Simulation summary

reaction CoCp(CO)2(g) + 4 O3(g) → Co(s) + 7 CO2(g) + 5/2 H2(g) by optB88-vdW//rev-vdW-DF2 (remark: this method missed its lab check, putting depositions too far uphill) -> electronic reaction energy -30.54 eV, reaction free energy with each gas at 1 bar (200 °C) -33.30 eV, reaction free energy with each gas at 1 bar (300 °C) -33.83 eV, reaction free energy with each gas at 1 bar (400 °C) -34.36 eV
reaction Mo((CH3)3CN)2(N(CH3)2)2(g) + 3 SiH2I2(g) → MoSi2(s) + 2 (CH3)3CNH2(g) + 2 CH3NCH2(g) + SiI2(g) + 4 HI(g) by optB88-vdW//rev-vdW-DF2 (remark: this method missed its lab check, putting depositions too far uphill) -> electronic reaction energy 3.77 eV, reaction free energy with each gas at 1 bar (200 °C) 0.33 eV, reaction free energy with each gas at 1 bar (300 °C) -0.35 eV, reaction free energy with each gas at 1 bar (400 °C) -1.03 eV
reaction Rh(CH2CHCH2)3(g) + AlH(CH3)2(g) → RhAl(s) + 11/3 CH3CHCH2(g) by optB88-vdW//rev-vdW-DF2 (remark: this method missed its lab check, putting depositions too far uphill) -> electronic reaction energy -3.85 eV, reaction free energy with each gas at 1 bar (200 °C) -4.97 eV, reaction free energy with each gas at 1 bar (300 °C) -5.22 eV, reaction free energy with each gas at 1 bar (400 °C) -5.47 eV
the reaction ScCp3(g) + SiHCl3(g) + 5/2 H2(g) → ScSi(s) + 3 CpH(g) + 3 HCl(g) by rev-vdW-DF2 (remark: this method missed its lab check, putting depositions too far uphill) -> electronic reaction energy 3.79 eV, reaction free energy with each gas at 1 bar (200 °C) 2.57 eV, reaction free energy with each gas at 1 bar (300 °C) 2.29 eV, reaction free energy with each gas at 1 bar (400 °C) 2.03 eV
Mo(C6H6)2 (g) + 15 O2 (g) = Mo (s) + 12 CO2 (g) + 6 H2O (g) by RPBE//rev-vdW-DF2 (remark: this method missed its lab check, putting depositions too far uphill) -> electronic reaction energy -62.42 eV, reaction free energy with each gas at 1 bar (200 °C) -63.18 eV, reaction free energy with each gas at 1 bar (300 °C) -63.43 eV, reaction free energy with each gas at 1 bar (400 °C) -63.70 eV
reaction Ni(EtCp)2(g) + 14 HCOOH(g) → Ni(s) + 28 CO(g) + 23 H2(g) by r2SCAN+rVV10//rev-vdW-DF2 (remark: this method missed its lab check, putting depositions too far uphill) -> electronic reaction energy 37.80 eV, reaction free energy with each gas at 1 bar (200 °C) 8.10 eV, reaction free energy with each gas at 1 bar (300 °C) 3.16 eV, reaction free energy with each gas at 1 bar (400 °C) -1.81 eV
reaction Cu(P(CH3)3)Cp(g) + 1/2 CH3CH(CH3)OH(g) → Cu(s) + CpH(g) + P(CH3)3(g) + 1/2 CH3C(CH3)O(g) by r2SCAN+rVV10//rev-vdW-DF2 (remark: this method missed its lab check, putting depositions too far uphill) -> electronic reaction energy 0.11 eV, reaction free energy with each gas at 1 bar (200 °C) -0.66 eV, reaction free energy with each gas at 1 bar (300 °C) -0.80 eV, reaction free energy with each gas at 1 bar (400 °C) -0.93 eV
the reaction Pt(acac)2(g) + 2 Al(CH3)3(g) → Pt(s) + 2 Al(acac)(CH3)2(g) + 1/2 C2H4(g) + CH4(g), acac: acetylacetonate by rev-vdW-DF2 (remark: this method missed its lab check, putting depositions too far uphill) -> electronic reaction energy -5.75 eV, reaction free energy with each gas at 1 bar (200 °C) -5.77 eV, reaction free energy with each gas at 1 bar (300 °C) -5.78 eV, reaction free energy with each gas at 1 bar (400 °C) -5.79 eV
the reaction NiCl2(g) + 3 SiH2I2(g) → NiSi(s) + 1/2 SiCl4(g) + 3/2 SiI4(g) + 3 H2(g) by r2SCAN+rVV10//rev-vdW-DF2 (remark: this method missed its lab check, putting depositions too far uphill) -> electronic reaction energy -3.81 eV, reaction free energy with each gas at 1 bar (200 °C) -3.80 eV, reaction free energy with each gas at 1 bar (300 °C) -3.78 eV, reaction free energy with each gas at 1 bar (400 °C) -3.77 eV
the reaction Co(tmeda)Cl2(g) + 3 SiH2I2(g) → CoSi2(s) + tmeda(g) + SiCl2(g) + 3 H2(g) + 3 I2(g), tmeda: tetramethylethylenediamine by rev-vdW-DF2 (remark: this method missed its lab check, putting depositions too far uphill) -> electronic reaction energy 2.66 eV, reaction free energy with each gas at 1 bar (200 °C) 0.26 eV, reaction free energy with each gas at 1 bar (300 °C) -0.18 eV, reaction free energy with each gas at 1 bar (400 °C) -0.62 eV
reaction 5 MoCl5(g) + 37 SiHCl3(g) → Mo5Si3(s) + 34 SiCl4(g) + 37/2 H2(g) by rev-vdW-DF2 (remark: this method missed its lab check, putting depositions too far uphill) -> electronic reaction energy -18.12 eV, reaction free energy with each gas at 1 bar (200 °C) -20.82 eV, reaction free energy with each gas at 1 bar (300 °C) -21.22 eV, reaction free energy with each gas at 1 bar (400 °C) -21.64 eV
reaction WO2Cl2(g) + H2O(g) → W(s) + 3/2 O2(g) + 2 HCl(g) by r2SCAN+rVV10//rev-vdW-DF2 (remark: this method missed its lab check, putting depositions too far uphill) -> electronic reaction energy 8.01 eV, reaction free energy with each gas at 1 bar (200 °C) 6.92 eV, reaction free energy with each gas at 1 bar (300 °C) 6.73 eV, reaction free energy with each gas at 1 bar (400 °C) 6.55 eV
the reaction 2 Ni(dmap)2(g) + SiH2I2(g) → Ni2Si(s) + 2 Hdmap(g) + 2 CH3N(CH3)CH2C(CH3)O(g) + H2(g) + I2(g), Hdmap: 1-dimethylamino-2-propanol, dmap: 1-dimethylamino-2-propoxide by optB88-vdW//rev-vdW-DF2 (remark: this method missed its lab check, putting depositions too far uphill) -> electronic reaction energy 0.27 eV, reaction free energy with each gas at 1 bar (200 °C) -2.77 eV, reaction free energy with each gas at 1 bar (300 °C) -3.35 eV, reaction free energy with each gas at 1 bar (400 °C) -3.94 eV
the reaction 2 RuCl4(g) + 11 AlH(CH3)2(g) → Ru2Al3(s) + 8 AlH(CH3)Cl(g) + 3/2 H2(g) + 14 CH3(g) by rev-vdW-DF2 (remark: this method missed its lab check, putting depositions too far uphill) -> electronic reaction energy 7.33 eV, reaction free energy with each gas at 1 bar (200 °C) 0.02 eV, reaction free energy with each gas at 1 bar (300 °C) -1.30 eV, reaction free energy with each gas at 1 bar (400 °C) -2.58 eV
reaction RuCp2(g) + 25/3 O3(g) → Ru(s) + 10 CO2(g) + 5 H2O(g) by RPBE//rev-vdW-DF2 (remark: this method missed its lab check, putting depositions too far uphill) -> electronic reaction energy -64.14 eV, reaction free energy with each gas at 1 bar (200 °C) -67.52 eV, reaction free energy with each gas at 1 bar (300 °C) -68.32 eV, reaction free energy with each gas at 1 bar (400 °C) -69.11 eV
the reaction Zr(CH3O)(MeCp)2(CH3)(g) + 25/6 Al(CH3CH(CH2)CH3)3(g) → ZrAl3(s) + 7/6 Al(MeCp)(g) + cyclo[C(CH2)CHCHCHCH](g) + 25/4 CH3CH(CH3)CH3(g) + 25/4 CH3C(CH2)CH3(g) + CO(g) + 35/12 H2(g) by r2SCAN+rVV10//rev-vdW-DF2 (remark: this method missed its lab check, putting depositions too far uphill) -> electronic reaction energy 6.85 eV, reaction free energy with each gas at 1 bar (200 °C) -3.49 eV, reaction free energy with each gas at 1 bar (300 °C) -5.42 eV, reaction free energy with each gas at 1 bar (400 °C) -7.33 eV
reaction Rh(hfac)(CO)2(g) + 3 O3(g) + 9/2 H2(g) → Rh(s) + CF3CHO(g) + CO2(g) + 3 CO(g) + 3 O2(g) + CH4(g) + H2O(g) + 3 HF(g), hfac: hexafluoroacetylacetonate by rev-vdW-DF2 (remark: this method missed its lab check, putting depositions too far uphill) -> electronic reaction energy -10.27 eV, reaction free energy with each gas at 1 bar (200 °C) -13.59 eV, reaction free energy with each gas at 1 bar (300 °C) -14.37 eV, reaction free energy with each gas at 1 bar (400 °C) -15.13 eV
reaction Ir(EtCp)(cod)(g) + 1/2 CH3OH(g) → Ir(s) + cod(g) + EtCpH(g) + 1/2 HCHO(g), EtCpH: 1-ethylcyclopentadiene, cod: 1,5-cyclooctadiene by rev-vdW-DF2 (remark: this method missed its lab check, putting depositions too far uphill) -> electronic reaction energy 0.48 eV, reaction free energy with each gas at 1 bar (200 °C) -0.58 eV, reaction free energy with each gas at 1 bar (300 °C) -0.79 eV, reaction free energy with each gas at 1 bar (400 °C) -0.99 eV
reaction 2 Ni(dmap)2(g) + 7 Al(CH3CH(CH2)CH3)3(g) → Ni2Al3(s) + 4 Al(CH3CH(CH2)CH3)2(dmap)(g) + 13 CH3C(CH2)CH3(g) + 13/2 H2(g), dmap: 1-dimethylamino-2-propoxide by optB88-vdW//rev-vdW-DF2 (remark: this method missed its lab check, putting depositions too far uphill) -> electronic reaction energy -1.97 eV, reaction free energy with each gas at 1 bar (200 °C) -13.70 eV, reaction free energy with each gas at 1 bar (300 °C) -15.77 eV, reaction free energy with each gas at 1 bar (400 °C) -17.85 eV
reaction 8/3 CoAl(s) + Co(tmeda)Cl2(g) → 2 AlN(s) + 11/3 Co(s) + 2 C(s) + 1/3 [AlCl3]2(g) + 4 CH4(g), tmeda: tetramethylethylenediamine by RPBE//rev-vdW-DF2 (remark: this method missed its lab check, putting depositions too far uphill) -> electronic reaction energy -6.58 eV, reaction free energy with each gas at 1 bar (200 °C) -9.08 eV, reaction free energy with each gas at 1 bar (300 °C) -9.51 eV, reaction free energy with each gas at 1 bar (400 °C) -9.94 eV
the reaction Ni(EtCp)2(g) + 2 SiH2Cl2(g) → NiSi2(s) + 2 cyclo[C(CHCH3)CHCHCHCH](g) + H2(g) + 4 HCl(g) by rev-vdW-DF2 (remark: this method missed its lab check, putting depositions too far uphill) -> electronic reaction energy 3.18 eV, reaction free energy with each gas at 1 bar (200 °C) 0.32 eV, reaction free energy with each gas at 1 bar (300 °C) -0.20 eV, reaction free energy with each gas at 1 bar (400 °C) -0.72 eV
the reaction ZrCpCl3(g) + 7/6 Si3H8(g) → ZrSi2(s) + CpH(g) + 3/2 SiCl2(g) + 25/6 H2(g) by r2SCAN+rVV10//rev-vdW-DF2 (remark: this method missed its lab check, putting depositions too far uphill) -> electronic reaction energy 3.49 eV, reaction free energy with each gas at 1 bar (200 °C) 0.88 eV, reaction free energy with each gas at 1 bar (300 °C) 0.39 eV, reaction free energy with each gas at 1 bar (400 °C) -0.11 eV
reaction TiCl4(g) + 1/2 H2(g) + NH3(g) → TiN(s) + 4 HCl(g) by RPBE//rev-vdW-DF2 (remark: this method missed its lab check, putting depositions too far uphill) -> electronic reaction energy 2.44 eV, reaction free energy with each gas at 1 bar (200 °C) 1.33 eV, reaction free energy with each gas at 1 bar (300 °C) 1.16 eV, reaction free energy with each gas at 1 bar (400 °C) 0.99 eV
reaction 1/2 [Cu(Me-amd)]2(g) + 7/2 [AlH(CH3)2]2(g) → CuAl2(s) + Al(Me-amd)(CH3)2(g) + 4 Al(CH3)3(g) + 7/2 H2(g), Me-amd: N,N'-dimethylacetamidinate by rev-vdW-DF2 (remark: this method missed its lab check, putting depositions too far uphill) -> electronic reaction energy -0.23 eV, reaction free energy with each gas at 1 bar (200 °C) -3.58 eV, reaction free energy with each gas at 1 bar (300 °C) -4.22 eV, reaction free energy with each gas at 1 bar (400 °C) -4.86 eV